Formula, Space group, Functional, Result
tetragonal Ga2CuAsTe2, I-4m2, "the study of doping limits (r2SCAN+rVV10, against HSE06's band edges)", p-type doping limit above the valence-band top -0.37 eV; n-type doping limit below the conduction-band bottom 0.39 eV
SrWN3, P21/c, "the study of doping limits (r2SCAN+rVV10, against HSE06's band edges)", p-type doping limit above the valence-band top 0.90 eV; n-type doping limit below the conduction-band bottom -0.03 eV
CsTmW2O8, C2/c, "the study of doping limits (r2SCAN, against HSE06's band edges)", p-type doping limit above the valence-band top 1.44 eV; n-type doping limit below the conduction-band bottom 0.65 eV
Mg2Si5N8, P21, "the study of doping limits (r2SCAN, against HSE06's band edges)", p-type doping limit above the valence-band top 0.70 eV; n-type doping limit below the conduction-band bottom 0.53 eV
tetragonal SnGa4Sb2Te, I-4, "the study of doping limits (r2SCAN+rVV10, against HSE06's band edges)", p-type doping limit above the valence-band top 0.09 eV; n-type doping limit below the conduction-band bottom 0.49 eV; lower doping limit 0.09 eV
monoclinic SnCdCu2Te2Se2, C2, "the study of doping limits (r2SCAN+rVV10, against HSE06's band edges)", p-type doping limit above the valence-band top 0.02 eV; n-type doping limit below the conduction-band bottom 0.198 eV
tetragonal scandium tellurate (Sc2TeO6), P42/mnm, "the study of doping limits (r2SCAN, against HSE06's band edges)", p-type doping limit above the valence-band top 1.31 eV
orthorhombic Sn7Ti3O20, Cmmm, "the study of doping limits (r2SCAN, against HSE06's band edges)", p-type doping limit above the valence-band top 1.01 eV
monoclinic Rb2TeSe4, C2/m, "the study of doping limits (r2SCAN+rVV10, against HSE06's band edges)", p-type doping limit above the valence-band top -0.31 eV
hexagonal Sb2Si3O9, P63/m, "the study of doping limits (r2SCAN+rVV10, against HSE06's band edges)", p-type doping limit above the valence-band top 0.58 eV
tetragonal ordered Cd0.25Zn0.75S, I-42m, "the study of doping limits (r2SCAN, against HSE06's band edges)", p-type doping limit above the valence-band top -0.21 eV; n-type doping limit below the conduction-band bottom -0.09 eV; higher doping limit -0.09 eV
rhombohedral ordered CdTe0.2Se0.8, R3m, "the study of doping limits (r2SCAN+rVV10, against HSE06's band edges)", p-type doping limit above the valence-band top -0.42 eV; n-type doping limit below the conduction-band bottom -0.73 eV